According to rVV10, Br₃I (space group P1̄, no. 2) (at p = 2 GPa) (remark: without LO-TO splitting) has a top zone-centre optical mode of 207 cm^-1.
According to MACE-MPA-0 (machine-learned potential), SrZrSeO6 (space group P312) (remark: without LO-TO splitting) has a top zone-centre optical mode of 632 cm^-1.
According to PBEsol+D3(BJ), HgMg₂O₆Zn₃ (space group C2, no. 5) has a V/N of 10.2 A^3/atom.
At the r²SCAN level, AuBaGe (space group P6₃/mmc, no. 194) shows a lattice parameter a of 4.457 Å, a length of lattice vector c of 9.849 Å, a density of 7.976 g/cm³ and an average nearest-neighbor distance of 2.903 Å.
According to HSE, AuBiOSe (space group Cmme) has a V/N of 19.5 A^3/atom.
At the LDA level, Ge₃Se₄Sn (space group Pm, no. 6) shows a bulk elastic modulus of 40 GPa.
At the GGA-PBEsol level, BrMg₂N (space group R3̄m, no. 166) shows a ΔHf of -1.11 eV per atom.
At the HSE06+D3(BJ) level, TiPtS2Se2 (space group P3m1) (-1% uniaxial strain along [1-100]) shows a theoretical energy band gap of 0.21 eV.